{"compound": "FeSb3O7", "space_group": "C2221", "method": "r2SCAN", "magnetic moment per atom [μ_B/atom]": 0.0}